Benchmark for ThNi2Al3 (P6/mmm)

Band gap. Experiment gives 0 eV (Haucke compound, a metal, no gap). Calculations give 0.00 eV with r²SCAN.

Debye temperature. In the lab it is 566.6 K (Haucke compound, polycrystal, calorimetric, under 2% second phase, low-temperature calorimetry). Calculations give 441 K with r²SCAN.